Simulation summary

Q: What does LAK on r2SCAN geometries give for an O atom (bonded to 4 In; 3.51 Å from the defect) at interstitial H (charge -1; as a hydroxyl; nearest metals In at 2.6 Å, In at 2.7 Å, In at 2.8 Å, In at 2.9 Å and In at 3.1 Å) in amorphous In-Ga oxide (In:Ga = 3:1) (remark: such values missed their lab check; a learned potential made the glass; it may ionize in a larger cell; metals trap two of the electrons, and in HSE06 such forms are almost never as stable as charge +1; the sign means little, as η is near 1)?
A: The ¹⁷O quadrupole coupling C_Q (eQV_zz/h) is -1.92 MHz.

Task: estimate the r2SCAN molecular dynamics result for the recoil ejection of Cl from the surface of initially bare W(110), then modified (added Cl: 4.7 per nm²) (kick along the outward normal to the Cl atom, which has 3 Cl-W bonds to the surface and is outermost, 0.85 nm² cell at 0 K) (remark: not checked against measurements).
Answer: estimated outward translational energy of the desorbed Cl atom after a recoil of 4.457 eV 0.13 eV and estimated outward translational energy of the desorbed Cl atom after a recoil of 6.263 eV 1.96 eV

Q: What does r2SCAN+rVV10 give for tetragonal (P42/nmc) ZrO2 with Ge on 6.25% of the cation sites (clamped to the polar phase's (001) plane at 0% biaxial strain, in its own lowest orientation, one quasi-random Zr30Ge2O64 cell) (remark: not checked against measurements)?
A: The smallest of the three pseudocubic lattice parameters is 5.042 Å, the intermediate pseudocubic lattice constant is 5.068 Å and the long-axis lattice parameter of the pseudocubic cell is 5.296 Å.

Q: What does r2SCAN give for interstitial Cl in zinc-blende GaP [F-43m] (in the lowest form on its migration path) (remark: a rival form or path lies close; not checked against measurements)?
A: The V_rel (q = +1, EF = VBM) is 24.7 Å3 and the relaxation volume ΔV_rel of the +1 charge state, Fermi energy at the conduction band edge is 21.6 Å3.

Q: What does DD-r2SCAN give for a vacancy of In in InGaZnO4 [P2/m] (with its cations ordered, on the In site with 6 O neighbours at a mean 2.19 Å, net spin 2 μB at charge -1 and 1 μB at charge -2) (remark: one charge is never the lowest (negative U); such values missed their lab check)?
A: The photon energy of vertical emission on electron capture at charge -1, if radiative is 0.81 eV, the vertical photoionisation energy for electron release from charge state -2 is 3.28 eV, the vertical luminescence energy for valence-band hole capture, initial defect charge -2 is 0.80 eV and the vertical hole photoionization energy of the defect in charge state -1 is 3.27 eV.

Q: What does PBE0-D3(BJ)//ωB97X-D3(BJ) give for gaseous Fe(acac)⁻ (quintet, anion of: (acetylacetonato)iron)?
A: The electronic energy at spin multiplicity 7 referenced to multiplicity 5 is 0.16 eV.

Q: What does B3LYP-D4/C-PCM give for the first transition state in the aqueous cleavage of the Si-Si bond of Si(OH)-Si at a corner of a ten-atom cage cut from silicon and capped with H, as on a (111) face (a cluster model of silicon) by water (3 further explicit waters, in pure water, associative path; at this point: Si-O forms and H transfer) (remark: the vibrations don't confirm a saddle)?
A: The Si–Si_LG distance (LG: leaving group) is 2.815 Å, the forming Si–O bond distance is 1.804 Å and the angle θ between the incipient bond and the bond to the leaving group (LG) is 177 deg.

Q: What does PBE0-D3(BJ) give for gaseous PH2Ph (remark: a structure keeps a stray imaginary mode)?
A: The P-H bond length (central atom to ligand) is 1.421 Å, the P-C bond length (central atom to ligand) is 1.834 Å, the q_IAO of the central P is 0.17 e and the central-atom P charge from Bader charge analysis is 1.54 e.

Q: What does r2SCAN+rVV10 give for perovskite (SrTiO3)_8 containing 1 Ti-site Ta and 1 O-site N (most favorable arrangement found, cell and ions relaxed, space group P1, referred to pseudo-cubic axes a ≤ b ≤ c) (remark: not checked against measurements; the cell is polar, so this may be a frozen ferroelectric's response; omits the quantum motion that keeps real SrTiO3 non-polar; includes local shifts around the defects)?
A: The polarization P from ionic displacements and formal charges is 11.5 μC/cm².

Q: What does r2SCAN give for the Σ59 (7-13)[11-2] symmetric tilt grain boundary in CsCl-type RuAl (remark: not checked against measurements)?
A: The grain boundary energy per unit area is 1.746 J/m^2 and the areal excess volume is 0.31 Å.

Task: estimate the harmonic transition-state theory on rev-vdW-DF2 result for the reaction Al(C2H5)(Cp)* → Al(Cp)* + C2H5* on Al/Ir-terminated IrAl(110) (remark: this method missed its lab check on barriers; no saddle, as the path falls straight to the products).
Answer: log10 of the forward rate constant in s⁻¹ at 200 °C -0.3, log10 of the forward rate constant in s⁻¹ at 300 °C 2.2, log10 of the forward rate constant in s⁻¹ at 400 °C 4.0 and log10 of the reverse rate constant in s⁻¹ at 300 °C, per site at unit coverages 4.4

Q: What does r2SCAN give for Sb(N) in beta-silicon nitride [P6_3/m] (at the N site with 3 Si neighbors (average distance 1.74 Å), spin moment 1 μB in the -1 charge state and 0 μB in the -2 charge state, with the -2 charge state in a metastable structure) (remark: it has rearranged away from the named sites; one charge is never the lowest (negative U); such values missed their lab check)?
A: The structural relaxation energy of the q = -1 state from the atomic positions of the q = -2 state is 1.59 eV, the mean number of phonons emitted (Huang–Rhys factor) on relaxing in charge state -1 from the charge -2 geometry is 29, the effective harmonic phonon energy of the q = -1 potential energy curve in the -1/-2 configuration coordinate diagram is 51 meV, the structural relaxation energy of the q = -2 state from the atomic positions of the q = -1 state is 1.35 eV, the mean number of phonons emitted (Huang–Rhys factor) on relaxing in charge state -2 from the charge -1 geometry is 21 and the effective harmonic phonon energy of the q = -2 potential energy curve in the -1/-2 configuration coordinate diagram is 59 meV.

Task: estimate the rev-vdW-DF2 result for Pd3Si [Pnma].
Answer: V/N 14.6 Å^3/atom

Task: estimate the r2SCAN-D4//PBE0-D3(BJ) result for the gas-phase reaction CH2CHNH2 → CH2CHNH + H.
Answer: 298 K enthalpy of reaction 351.4 kJ/mol

Q: What does ωB97M-V/SMD//B3LYP-D4 give for the aqueous reaction HF + Si(OH)(SiH3)2(OSiH3) → SiF(OH)(SiH3)(OSiH3) + SiH4 (undissociated molecules at 1 mol/L in pure water, no explicit solvent) (remark: checked against only a few measurements; the continuum hydrates HF too weakly)?
A: The reaction free energy at 25 °C is -163.4 kJ/mol and the Eel(products) − Eel(reactants) is -156.7 kJ/mol.

Task: estimate the PBE0-D3(BJ) on r2SCAN+rVV10 geometries result for the reaction Si-O + HCl → Si-Cl + H-O of one molecule with one Si-O bond in organosilicate glass (SiCOH) with one methyl group to three Si (modelled as Si30C10O55H30) (at one 1.63 Å bond picked for a low product, with the attacked Si bonded to 3 O and 1 C, and the leaving O to 2 Si at an angle of 151° to the bond) (remark: the same calculation in r2SCAN+rVV10 missed its lab check on reaction energies; the glass is a bond-switching model).
Answer: reaction energy ΔE referenced to the isolated molecule and the bare glass, negative if favorable -0.44 eV

Q: What does scalar-relativistic PBE0 give for an isolated pair of neutral Se and Mo atoms (lowest electronic state found, head-on collision, by centre-of-mass energy) (remark: not checked against measurements)?
A: The minimum approach distance at an energy of 1 eV is 1.811 Å, the minimum approach distance at an energy of 3 eV is 1.739 Å, the minimum approach distance at an energy of 10 eV is 1.589 Å, the minimum approach distance at an energy of 30 eV is 1.389 Å, the minimum approach distance at an energy of 100 eV is 1.123 Å and the minimum approach distance at an energy of 300 eV is 0.871 Å.

Task: estimate the r2SCAN result for ZrO2 (polar orthorhombic Pca2₁) doped with Ba on 3.12% of the cation sublattice and charge-balanced by vacancies on 1.56% of O sites ((111) thin film, -1% epitaxial strain, one Zr31BaO63 SQS supercell, lowest unconstrained path found for ferroelectric switching of 32 f.u.) (remark: not checked against measurements).
Answer: polarization switching barrier 34.4 meV per formula unit

Q: What does PBE0-D3(BJ) give for the gas-phase reaction Ga(SH)3 → Ga(SH)2 + SH?
A: The Ga-L bond length in the reactant (L = leaving ligand, bound through S) is 2.186 Å, the total bond order to the leaving ligand (Wiberg-Mayer analysis) is 1.07, the relaxed force constant of the bond that breaks is 219 N/m, the q_Bader(leaving ligand) in the reactant is -0.43 e and the De to unrelaxed fragments is 348 kJ/mol.

Q: What does PBEsol ΔSCF on r2SCAN+rVV10 geometries give for a C atom (in a molecule with no bond to the surface; bonded to 3 H and O) of intact adsorbed Hf(MeCp)2Me(OMe) on α-cristobalite SiO2(101) with 4.9 single silanols per nm² (coverage 0.61 per nm²) (remark: its lab check passed, but had no case like this)?
A: The C 1s core-level binding energy (CLBE, from the surface's pre-adsorption vacuum level, aligned to one measured peak) is 291.51 eV.

Q: What does HSE06 on r2SCAN geometries give for S on Si's site at the antiphase boundary on (110) in SiC [F-43m] (after sliding sideways from the ideal structure, charge 0) (remark: not checked against measurements)?
A: The E_seg at the site nearest the fault plane, negative for binding is -1.886 eV.

Task: estimate the a mean-field microkinetic model on optB88-vdW//rev-vdW-DF2 (worse than guessing on published processes) result for Rh thermal ALD on Rh(211) with CpRh(cod) as precursor and N2H4 as co-reactant (doses: 10 Pa for 2 s then 100 Pa for 10 s, with 5 s purges, cod: 1,5-cyclooctadiene) (remark: this model missed its lab check; every site acts as a step edge in the model; the precursor already loosens a ligand as it lands; the model has no sink for the precursor's carbon, so any that stays limits growth; no growth of Rh, with solid C favoured; that may be false, as this functional puts deposition too far uphill).
Answer: net per-cycle Rh growth at 100 °C 0.00 atoms/nm² and net per-cycle Rh growth at 200 °C 0.00 atoms/nm²

Task: estimate the B3LYP-D4/C-PCM with no outer waters result for [Ce(HO2)(H2O)6]2+ in water (distorted square antiprismatic, doublet, ligand bound by 1 O and 1 OH, protonated at coordinated O; ligand, in any protonation state: peroxide).
Answer: length of the O–H bond to the most positive H atom 0.971 Å, zero-point energy (ZPE) 411.5 kJ/mol and co-ordination number of the cerium centre 8

Q: What does r2SCAN give for cerium-doped ZrO2, antipolar orthorhombic phase (Pbca), dopant concentration 6.25% of cation sites (lattice-matched to the polar phase's (001) plane under +1% biaxial strain, own minimum-energy orientation, cation disorder from a single Zr30Ce2O64 SQS) (remark: not checked against measurements)?
A: The energy referenced to the polar Pca21 film is -6.0 meV per formula unit.